DFT results

[PBEsol] NbRh5 in Cmmm, -0.8% biaxial strain in the (010) plane: density of states within about 0.2 eV of the Fermi level = 0.811 states/eV per atom, energy relative to the unstrained cell = 2.809 meV/atom, mean in-plane stress, positive in tension = -3.747 GPa
[LDA] PbGe3Se6 in Pm, +6.75% shear strain between [100] and [010]: density of states within about 0.2 eV of the Fermi level = 0.336 states/eV per atom
[LDA] HgMg4Te5 in R-3m, #166, pressure: 4 GPa: density of states within about 0.2 eV of the Fermi level = 0.199 states/eV per atom
[HSE06+D3(BJ)] 2H-TaS2 in P63/mmc: density of states within about 0.2 eV of the Fermi level = 0.603 states/eV per atom
[LDA] B2 AgSc: density of states within about 0.2 eV of the Fermi level = 0.863 states/eV per atom, mean Fermi velocity = 4.330 10⁵ m/s
[PBEsol] Al5PtCo2Cu2 in C2/m, #12: density of states within about 0.2 eV of the Fermi level = 0.362 states/eV per atom
[LDA] Hf6AlGaN in F-43m: density of states within about 0.2 eV of the Fermi level = 0.889 states/eV per atom
[r²SCAN] Rh4AgPt2Ru in R-3m, #166: density of states within about 0.2 eV of the Fermi level = 1.070 states/eV per atom, spin polarisation near the Fermi level = -18.49 %, largest spin moment on one atom = 1.744 μB
[BEEF-vdW] CuFe3 in Pm-3m, #221: density of states within about 0.2 eV of the Fermi level = 1.050 states/eV per atom, mean Fermi velocity = 2.556 10⁵ m/s, spin polarisation near the Fermi level = -66.52 %, largest spin moment on one atom = 2.583 μB
[v2-sregTM] NbGeO4 in Cmmm, #65: density of states within about 0.2 eV of the Fermi level = 0.251 states/eV per atom
[LDA (VWN)] W5Se2 in I4/mmm, #139: density of states within about 0.2 eV of the Fermi level = 0.560 states/eV per atom
[PBEsol] Cu4Ni5Co in P4/mmm, #123, uniaxial ε_[100] = -2.4%, ε_⊥ = 0 (remark: doubtful: the average over energy may be far from the value at the Fermi level itself, and can even change the other way): density of states within about 0.2 eV of the Fermi level = 1.052 states/eV per atom